Crystal	Theory	Remark	Result
P4/nmm Ba₂OTe(001) covered by Ia-3 Dy₂O₃(110)	r²SCAN+rVV10	-	work of separation 0.88 J/m²; d_min (film–substrate) 2.62 Å; interface dipole barrier -0.45 eV
GaSb₀.₇₅As₀.₂₅/ZnTe heterojunction on a (110) ZnTe substrate	HSE06 + spin-orbit coupling	this method failed a lab check: barrier for electrons	CBO (ZnTe relative to GaSb0.75As0.25) 0.976 eV
F-43m BP(111)B covered by P6₃/mmc Pr(0001)	r²SCAN+rVV10	this method failed a lab check: work of separation	work of separation 3.24 J/m²
HfAl₃ contact on Ga₂AsP(110)	r2SCAN meta-GGA	-	interfacial energy γ 1.18 J/m²